First-principles data

the study of a defect (r2SCAN, against HSE06's band edges) run on AgBe2GaTe4 (space group I-4), interstitial H finished: defect formation energy at mid-gap under the most favorable growth conditions = 1.97 eV
r2SCAN+rVV10 run on Co3PdTe4 (space group No. 111) finished: maximum on-site magnetic moment = 1.76 Bohr magnetons, μ0M = 0.00 T, spin polarization ratio at the Fermi energy (absolute value) = 0.00 %, energy by which FM order is favored over the best competing order = -15 meV per magnetic atom